First-principles data

compound, symmetry, system, method, remark, result
"Pd at the Rh/SiO₂ coincidence phase boundary, (111) plane of Rh against the O-terminated (0001) plane of α-quartz SiO₂", -, "most stable site, one solute atom per 0.81 nm², matched at 13:4 surface cells, rotated by 13.9°, SiO2 strained by -1.5% and -1.5%", DFT (r2SCAN), "an idealized interface, with no sites tried inside the SiO2", smallest Pd-Rh spacing around the Pd solute 2.69 Å; smallest Pd-O spacing around the Pd solute 2.95 Å; smallest Pd-Si spacing around the Pd solute 3.33 Å; net Bader charge of the Pd solute 0.01 e; local magnetic moment of the Pd solute from Hirshfeld analysis 0.00 Bohr magnetons; Voronoi volume VV of solute Pd 16.4 Å³
GeH₄/InP(110) adsorption system with a bare substrate, -, "coverage 0.68 per nm², intact", r2SCAN+rVV10, -, "q_ads (Bader, net) 0.02 e; adsorbate-induced shift of the vacuum level -0.25 eV"
a-InGaZnO (In:Ga:Zn = 1:2:1), -, "Ga atom (bonded to 4 O; 3.19 Å from the defect) at interstitial H (charge -1; as H on metal; nearest metals Ga at 1.6 Å, Zn at 2.6 Å, Ga at 2.8 Å, Zn at 2.9 Å and In at 3.0 Å)", HSE06 on r2SCAN geometries, such values missed their lab check; a learned potential made the glass; usually not the lowest form at this charge; includes a lasting rearrangement of the glass, ⁷¹Ga quadrupolar coupling constant C_Q 27.5 MHz
tetragonal (P42/nmc) HfO2 with Sn on 6.25% of the cation sites, -, "clamped to the polar phase's (111) plane at -2% biaxial strain, in its own lowest orientation, one quasi-random Hf30Sn2O64 cell", DFT (r2SCAN), "the same calculation in r2SCAN+rVV10 missed its lab check; the tetragonal cell is distorted, and is tetragonal only on average", energy relative to the polar orthorhombic Pca2_1 film 26.2 meV per formula unit
interstitial H near the interface of SiO2 on relaxed Si0.25Ge0.75(001), -, "8.7 Å into the Si0.25Ge0.75 from interface 1, bonded to 1 Ge + 1 Si at charge +1, bonded to 1 Si at charge -1", hybrid DFT (HSE06), one site in one model; a metastable level; its depth differs with its charge; this method missed its lab check; includes rebonding, "ET,vert(+1→0) − EV(Si₀.₂₅Ge₀.₇₅) 0.76 eV; relaxation energy after the vertical transition from charge +1 to 0 0.12 eV; ET,vert(0→+1) − EV(Si₀.₂₅Ge₀.₇₅) 0.50 eV; relaxation energy after the vertical transition from charge 0 to +1 0.13 eV; configuration coordinate displacement ΔQ for the +1/0 transition 8.8 amu^½ Å"
polar orthorhombic (Pca21) ZrO2 with uncompensated vacancies on 1.56% of the O sites, -, "(001) film at +2% biaxial strain, Zr32O63 cell, uniform polarization reversal with the polar and spacer layers swapping roles", r2SCAN+rVV10, -, mean anion travel with respect to the cation sublattice 0.534 Å; mean effective charge of an anion over its switching displacement -1.91 e
AlMe2(OiPr) adsorbed on bare β-Si3N4(0001), -, "coverage 0.67 per nm², intact", r2SCAN+rVV10, "the surface is metastable, as it has a lower form; at best metastable, as a reacted form is lower in r2SCAN+rVV10", "surface deformation energy 1.10 eV; distortion energy of the adsorbate, E_dist,ads 4.25 eV; adsorbate-slab interaction energy, excluding deformation energies -10.75 eV; nonlocal correlation contribution to the adsorption energy (dispersion) -0.56 eV"
vitreous TiO₂, -, "reaction Ti-O + CH3OH → Ti-OCH3 + H-O of one molecule with one Ti-O bond, at one 2.08 Å bond picked for a low transition state, with the attacked Ti bonded to 5 O, and the leaving O to 2 Ti at an angle of 143° to the bond", PBE0-D3(BJ) on r2SCAN+rVV10 geometries, not checked against measurements; a learned potential made the glass; the search is unsure in glasses with a metal, relative energy ΔE of the reactant complex (free gas + empty glass = 0) -0.11 eV
outward hopping of atomic H at the Ru(101̄1) facet, -, "1.5 H atoms/nm², from its most stable site 2.15 to 4.3 Å deep to that up to 2.15 Å deep", r2SCAN+rVV10 on rescaled rev-vdW-DF2 geometries, the same calculation in rev-vdW-DF2 missed its lab check, overall ΔE‡ (no ZPE correction) 0.52 eV
Pca2_1 Hf₀.₅Zr₀.₅O₂ (111) slab in vacuum (3 cation layers), -, "polar axis c, Hf and Zr in alternate planes, with 4 × (O replaced by 2 F) on each face per 45 Å² cell", HSE06 on r2SCAN+rVV10 geometries, not checked against measurements; includes the effect of the field from its faces' net charge; it may have no barrier to the lower form; only metastable, "area-normalized excess energy ΔE/2A (average of both faces, relative to the crystal and free HF and H₂O at 0 K) -0.841 J m⁻²; energy with respect to the bulk monoclinic (P21/c) phase and isolated HF and H₂O molecules at 0 K -330.5 meV per cation"
amorphous Ga-Zn-O with Ga:Zn = 5:1, -, "Ga atom (bonded to 5 O at 1.82 to 2.06 Å), defect-free, quenched sample 8", r2SCAN with semicore states, such values missed their lab check; a learned potential made the glass, ⁷¹Ga quadrupolar coupling constant C_Q 16.2 MHz
uncoated NiAl(110) substrate, -, "ordered monolayer of the carboxylic acid C13H23F3O2 (R-COOH → RCOO* + ½ H2, R = 12,12,12-trifluorododecyl), 3.46 molecules per nm², 2 per cell", rev-vdW-DF2, this kind of calculation missed its lab check, "molecular layer thickness, taken as the vertical distance from the uncoated surface's top atom to the layer's top atom, H not counted 13.7 Å"
bare monoclinic WO3(001), -, "etch step CH3Cl(g) → CH3 (on 1 O) + Cl (on 1 W) (CH3Cl breaking its C-Cl bond), 1.08 nm² cell", transition-state theory on HSE06-D3(BJ)//r2SCAN+rVV10, not checked against measurements, "base-10 logarithm of the forward rate constant in s⁻¹ at 600 °C, with the adsorbed state as the initial state -0.3"
boron adatom on rhodium (100), -, -, RPBE, the same calculation in r2SCAN+rVV10 missed its lab check on barriers; the saddle lies beneath the surface, "Ed (hopping, easiest direction) 1.174 eV"
a-InGaZnO (In:Ga:Zn = 1:1:2), -, "Zn atom (bonded to 3 O; 3.01 Å from the defect) at an O vacancy holding one H (charge -1; as H on metal; the missing O was bonded to 1 In, 1 Ga and 2 Zn; nearest metals In at 1.7 Å, Zn at 2.1 Å, Zn at 2.2 Å, Ga at 2.6 Å and Ga at 3.5 Å)", DFT (r2SCAN), "not checked against measurements; a learned potential made the glass; metals trap two of the electrons, and in HSE06 such forms are almost never as stable as charge +1; without the cell's charged background, about 0.2 eV higher per unit of positive charge; with the core hole its sign may differ", Zn 1s XPS binding energy shift (initial-state approximation) referenced to the mean of all Zn sites in the defect-free film 0.55 eV; initial-state zinc 1s core-electron binding energy minus that of the same atom without the defect -0.31 eV
unsupported 6-cation-layer Hf₀.₅Zr₀.₅O₂ (101) slab cleaved from the tetragonal P42/nmc phase, -, "indexed on a 3.6 × 3.6 × 5.2 Å cell, Hf and Zr in alternate planes, with 2 H2O taken up on each face, doped with 1 Ti for Hf per 45 Å² cell, dopants in the second cation layer at the face with the higher vacuum level before doping", r2SCAN+rVV10, not checked against measurements; sensitive to the arrangement of H, "average change in bond vectors upon doping, cation layer 1 counted from the side whose vacuum level is higher before doping 0.11 Å; average change in bond vectors upon doping, cation layer 2 counted from the side whose vacuum level is higher before doping 0.15 Å; average change in bond vectors upon doping, cation layer 3 counted from the side whose vacuum level is higher before doping 0.08 Å; average change in bond vectors upon doping, cation layer 4 counted from the side whose vacuum level is higher before doping 0.03 Å; average change in bond vectors upon doping, cation layer 5 counted from the side whose vacuum level is higher before doping 0.01 Å; average change in bond vectors upon doping, cation layer 6 counted from the side whose vacuum level is higher before doping 0.01 Å"
elementary step Al(CH₃)₃* → Al(CH₃)₂* + CH₃* on RhAl(110) (Al/Rh termination) precovered with 3.0 PF₃ per nm², -, 1.01 nm² cell, harmonic transition-state theory on r2SCAN+rVV10//rev-vdW-DF2, the same calculation in rev-vdW-DF2 missed its lab check on clean surfaces' barriers, "log10 of the reverse rate coefficient in s⁻¹ per surface site at 300 °C, for unit coverages of the reacting species 7.8; log₁₀ of the reaction probability per gas-surface collision at 300 °C, without blocking by the layer 0.0"
amorphous In-Zn-O with In:Zn = 5:1, -, "O atom (bonded to 3 In and 1 Zn at 1.89 to 2.23 Å), defect-free, quenched sample 5", LAK on r2SCAN geometries, such values missed their lab check; a learned potential made the glass, C_Q(¹⁷O) -1.84 MHz
"F-modified monoclinic ZrO₂(001) carrying 7.5 bridging F per nm², after each of 3.7 O per nm² was replaced by 2 F", -, "reaction O(surface) + F2(g) → 2 F(surface) + 1/2 O2(g), 1.07 nm² cell", rev-vdW-DF2//r2SCAN+rVV10, not checked against measurements, "avg. reaction energy, zero to current coverage -4.51 eV"
alpha-Al2O3, R-3c, "Ni on Al's site, charge -1, spin 1, about C3 symmetry, nucleus: Al with 6 O at 1.89 to 1.94 Å, 2.62 Å from the atom with the most spin", hybrid DFT (HSE06), -, ²⁷Al quadrupolar coupling constant 1.35 MHz; EFG asymmetry parameter η 0.00; N↑ − N↓ in the atom's Voronoi cell -0.002 electrons; site-projected net spin of p character (PAW sphere) -0.001 electrons
GaSe/Al₂Se₃ heterobilayer with polar α-In₂Se₃-type Al₂Se₃, -, "1×1 on 1×1 cells, the polar layer strained to fit", r2SCAN+rVV10, not checked against measurements, biaxial strain of the α-In2Se3-type Al2Se3 layer 0.08 %; magnitude of the electrostatic potential step across a lone α-In₂Se₃-type Al₂Se₃ layer on this lattice 1.946 V; equibiaxial strain in the GaSe layer 0.00 %
scandium aluminum nitride ScAl₇N₈, Cm, "substitutional iridium on the scandium site, an ordered alloy", r2SCAN with HSE06 band edges, "spin-orbit coupling matters here, and is left out; less sure for a partly filled d or f shell; the host's gap may be too narrow", (2+/+) defect level above the top of the valence band 1.99 eV; (2+/+) defect level below the bottom of the conduction band 3.36 eV; (+/0) defect level above the top of the valence band 2.73 eV; (+/0) defect level below the bottom of the conduction band 2.62 eV; (0/-) defect level above the top of the valence band 3.40 eV; (0/-) defect level below the bottom of the conduction band 1.95 eV
CoSi, P213, "cleavage on the (110) plane, B20 structure, cut between atomic planes 0.39 Å apart, with Si outermost on both sides", DFT (r2SCAN), r2SCAN probably overstates the clean faces' magnetism, energy per unit area to pull the two half-crystals rigidly apart by 1.05 Å 3.184 J m⁻²; energy per unit area to pull the two half-crystals rigidly apart by 1.4 Å 3.712 J m⁻²; energy per unit area to pull the two half-crystals rigidly apart by 1.9 Å 3.996 J m⁻²; energy per unit area to pull the two half-crystals rigidly apart by 2.6 Å 4.161 J m⁻²; energy per unit area to pull the two half-crystals rigidly apart by 3.6 Å 4.280 J m⁻²; unrelaxed W_sep at large separation 4.350 J m⁻²
α-quartz GeO₂, -, substitutional iron on the germanium site, hybrid DFT (HSE06), this method missed its lab check on levels, classical activation energy for non-radiative electron capture by a centre of charge 0 0.64 eV; peak emission energy Eem for electron capture at charge 0 (if radiative) 1.85 eV
gallium arsenide GaAs, F4̄3m, "Ga-core undissociated 60° dislocation with Te on the As site,, Burgers vector 1/2⟨110⟩, line along ⟨110⟩, glide plane (111), core structure: glide set, with a 5/7 ring and a single period, one defect per 16.0 Å of line", HSE06 on r2SCAN geometries, "not checked against measurements; includes the potential of a charged line, which depends on the cell", Fermi level above the bulk VBM at which the defect at the core changes between charge states +1 and -1 0.96 eV
clean Si(001)-2×1, -, "band of the bend of SiH bonded to C and two Si (mixed with the C-Si stretch of SiH2 bonded to C and Si; skeletal bend at C bonded to four Si; the highest in wavenumber of 3 such; one mode per cell) at the reacting site after the step Si2H6(g) → Si2H5* + H* (at the two atoms of one dimer (bare Si and bare C)), 2.4 nm² cell", r2SCAN+rVV10, the product may have lower forms, contrib. of named motion to band 31 %
a-InGaZnO (In:Ga:Zn = 4:1:1), -, "O atom (bonded to 4 In; 2.35 Å from the defect) at an O vacancy (charge +2; the missing O was bonded to 4 In; nearest metals In at 2.0 Å, In at 2.3 Å, In at 2.5 Å, In at 2.6 Å and In at 3.1 Å)", DFT (r2SCAN), such values missed their lab check; a learned potential made the glass; includes a lasting rearrangement of the glass, C_Q(¹⁷O) 1.83 MHz; EFG asymmetry parameter η 0.29
vitreous In₂O₃, -, one H2 molecule, PBE0-D3(BJ) on r2SCAN+rVV10 geometries, "not checked against measurements; a learned potential made the glass; for the intact gas, which may also react with the glass", "incorporation energy at the lowest-energy site (relative to the isolated gas species, negative if bound, median of 5 supercells) 0.29 eV"
a-InGaZnO (In:Ga:Zn = 1:3:2), -, "Ga atom (bonded to 4 O; 3.66 Å from the defect) at an O vacancy with one H 2.2 Å away (charge -1; as H on metal; the missing O was bonded to 3 Ga; the metals nearest to the vacant site are Ga at 1.6 Å, Ga at 1.6 Å, Ga at 2.5 Å, Ga at 3.2 Å and Ga at 3.3 Å)", HSE06 on r2SCAN geometries, "such values missed their lab check; a learned potential made the glass; metals trap two of the electrons, and in HSE06 such forms are almost never as stable as charge +1", ⁷¹Ga quadrupolar coupling constant C_Q 28.9 MHz
cubic La₂O₃, Ia3̄, "substitutional hafnium on the lanthanum site, on the 8a site with 6 O neighbours at a mean 2.45 Å", r2SCAN with HSE06 band edges, a further charge may be stable; this method missed its lab check, lowest stable defect charge state 0.00 e
SiO₂ on Si(001) under 1.5% biaxial tensile strain, -, Si atom (bonded to 3 Si at 2.37 to 2.48 Å; 2.1 Å from the defect's centre; 8.6 Å into the Si from the interface) at a Si vacancy (charge +1; spin moment 1 μB; 7.6 Å into the Si from the interface) in a stack, HSE06 ΔSCF, atoms' shifts narrowly missed their lab check; one small model of the interface; the mean of any spin-split line; the frozen core made Si's shifts 12% too large in test molecules, XPS binding-energy shift of Si 2p from the same atom's defect-free value 0.58 eV
clean Ge(001)-(2×1) apart from the reaction site, -, "reaction Si2H5* → SiH2* + SiH3* (decomposition of an adsorbed fragment; the group's SiH3 moves to a surface Ge atom that is bonded to its site, and its Si atom bonds to a surface Ge atom that is bonded to its site) at neighbouring atoms of two dimers in one row (Ge-Si2H5 and Ge-H), 2.56 nm² cell", r2SCAN+rVV10, -, ZPE correction to the barrier -0.01 eV